formula; system; theory; remark; electric quadrupole coupling constant C_Q of the O-17 nucleus [MHz]; electric field gradient asymmetry parameter
non-crystalline In-Ga oxide of metal composition In:Ga = 1:5; "O atom (bonded to 2 In and 1 Ga; 3.12 Å from the defect) at an O vacancy (charge 0; the missing O was bonded to 1 In and 2 Ga; nearest metals Ga at 1.5 Å, Ga at 1.7 Å, In at 2.2 Å, Ga at 3.5 Å and Ga at 3.6 Å)"; r²SCAN; "such values missed their lab check; a learned potential made the glass"; -3.20; 0.70